Simulation summary

monoclinic HfO₂, Te replacing O (Te_O), O site type: 3 × Hf at mean 2.08 Å, spin polarization 1 μB at q = +3 and 0 μB at q = +2, metastable minimum used for q = +3 by hybrid DFT (HSE06) (remark: it has rearranged away from the named sites; one charge is never the lowest (negative U)) → total mass-weighted distortion ΔQ (+3/+2) 2.43 amu^½ Å, largest single-atom relaxation between charge states +3 and +2 0.25 Å
β-Si₃N₄ (P6₃/m), Pt replacing Si (Pt_Si), total magnetic moment 1 μB for q = -1 and 0 μB for q = -2 by hybrid DFT (HSE06) (remark: the spin is unsure) → total mass-weighted distortion ΔQ (-1/-2) 3.31 amu^½ Å, largest single-atom relaxation between charge states -1 and -2 0.20 Å
Si, B–vacancy complex (B_Si–V_Si), total magnetic moment 0 μB for q = +1 and 1 μB for q = 0 by hybrid DFT (HSE06) → total mass-weighted distortion ΔQ (+1/0) 3.65 amu^½ Å, largest single-atom relaxation between charge states +1 and 0 0.36 Å
zinc-blende SiGe (F-43m), Sb on Si's site next to a vacancy of Ge, an ordered alloy, net spin 1 μB at charge 0 and 0 μB at charge -1 by HISS (remark: the same atoms are lower as another defect; may be a broken-symmetry spin state; it has rearranged away from the named sites) → total mass-weighted distortion ΔQ (0/-1) 9.54 amu^½ Å, largest single-atom relaxation between charge states 0 and -1 0.69 Å
α-Al₂O₃ (R3̄c), H at an interstitial site (Hᵢ), total magnetic moment 1 μB for q = 0 and 0 μB for q = -1 by DD-r2SCAN (remark: one charge is never the lowest (negative U)) → total mass-weighted distortion ΔQ (0/-1) 2.63 amu^½ Å, largest single-atom relaxation between charge states 0 and -1 0.30 Å
α-quartz SiO₂ (P3₂21), As–H complex (As_Si–Hᵢ), total magnetic moment 0 μB for q = 0 and 1 μB for q = -1 by hybrid DFT (HSE06) (remark: it has rearranged away from the named sites; one charge is never the lowest (negative U)) → total mass-weighted distortion ΔQ (0/-1) 8.79 amu^½ Å, largest single-atom relaxation between charge states 0 and -1 1.08 Å
ordered Hf₀.₅Zr₀.₅O₂ (Pc), Pt replacing Hf (Pt_Hf), total magnetic moment 0 μB for q = 0 and 1 μB for q = -1 by hybrid DFT (HSE06) → total mass-weighted distortion ΔQ (0/-1) 4.11 amu^½ Å, largest single-atom relaxation between charge states 0 and -1 0.49 Å
4H-SiC (P6₃mc), B at an interstitial site (Bᵢ), spin-polarized, total moment 0 μB at charge state +1 and 1 μB at charge state 0, not the lowest-energy structure but a metastable one at charge state +1 by DFT (r2SCAN) (remark: one charge is never the lowest (negative U)) → total mass-weighted distortion ΔQ (+1/0) 1.17 amu^½ Å, largest single-atom relaxation between charge states +1 and 0 0.23 Å
wurtzite GaN (P63mc), Ca on Ga's site next to a vacancy of N, net spin 1 μB at charge +1 and 0 μB at charge 0 by HISS → total mass-weighted distortion ΔQ (+1/0) 3.91 amu^½ Å, largest single-atom relaxation between charge states +1 and 0 0.29 Å
diamond-cubic Ge (Fd-3m), Co on Ge's site, net spin 0 μB at charge +1 and 1 μB at charge 0 by DFT (r2SCAN) (remark: may be a broken-symmetry spin state; one charge would lose its carrier to a band; this level is far from its measurements) → total mass-weighted distortion ΔQ (+1/0) 0.66 amu^½ Å, largest single-atom relaxation between charge states +1 and 0 0.02 Å
N3≡Ga• dangling bond near the Si₃N₄/GaN polar-face interfaces, distance from interface 1 0.6 Å, within GaN, (0001) Ga-face in contact with Si₃N₄ by hybrid DFT (HSE06) (remark: one site in one model; the defect moves or rebonds away from this site; this method failed its lab check on Si and SiC; includes rebonding) → mass-weighted distortion ΔQ (+1/-1) 8.5 amu^½ Å
diamond (C), single vacancy (V_C), spin-polarized, total moment 2 μB at charge state 0 and 3 μB at charge state -1, not the lowest-energy structure but a metastable one at charge state 0 by hybrid DFT (HSE06) → total mass-weighted distortion ΔQ (0/-1) 0.39 amu^½ Å, largest single-atom relaxation between charge states 0 and -1 0.04 Å
O vacancy near the interface of Hf₀.₅Zr₀.₅O₂/SiO₂ on the Si(001) substrate, 3.7 Å into the amorphous Hf0.5Zr0.5O2 from interface 3, the second interface of SiO2 with Hf0.5Zr0.5O2, at a site bonded to 2 Hf + 1 Zr by hybrid DFT (HSE06) (remark: one site in one model; a metastable level; not converged with the cell's size; a lower structure may be missing; this method missed its lab check; includes rebonding) → mass-weighted distortion ΔQ (+2/+1) 19.4 amu^½ Å
beta-Ga₂O₃ (C2/m), C at an interstitial site (Cᵢ), spin-polarized, total moment 1 μB at charge state +1 and 0 μB at charge state 0, not the lowest-energy structure but a metastable one at charge state +1 by DD-r2SCAN (remark: one charge is never the lowest (negative U)) → total mass-weighted distortion ΔQ (+1/0) 2.39 amu^½ Å, largest single-atom relaxation between charge states +1 and 0 0.19 Å